{"compound": "InAlSb2", "space_group": "P-4m2", "system": "+2.4% uniaxial strain along [001], other dimensions held", "method": "GW (G₀W₀@LDA)", "theoretical minimum direct band gap [eV]": 0.831}
{"compound": "Au₇Ag", "space_group": "Pmmm", "system": "uniaxially strained by +1.5% along [001]", "method": "PBE+D3(BJ)+SOC", "cell volume per atom [Å³ per atom]": 17.1}